{"formula": "adsorbed C monomer on clean NiSi(010) (Miller indices referred to the Pnma cell with shortest edge b)", "xc": "r²SCAN+rVV10", "remark": "this method missed its lab check on barriers; a lower route may have been missed; the thin slab distorts; the surface is metastable, as it has a lower form", "activation energy for adatom hopping in the second easiest direction [eV]": 1.974}
{"formula": "individual Mg atom on an uncovered GaAs(110) substrate", "xc": "HSE06//r²SCAN+rVV10", "remark": "the same calculation in r2SCAN+rVV10 missed its lab check on barriers", "activation energy for adatom hopping in the second easiest direction [eV]": 1.315}
{"formula": "single Ti adatom on bare C54-TiSi2(001)", "xc": "rev-vdW-DF2", "remark": "the same calculation in r2SCAN+rVV10 missed its lab check on barriers; the adatom is only metastable, as it can enter the surface; the adatom is metastable, as it's lower once it enters or rearranges the surface; it may sink or react before it hops; the thin slab distorts; the surface is metastable, as it has a lower form", "activation energy for adatom hopping in the second easiest direction [eV]": 0.360}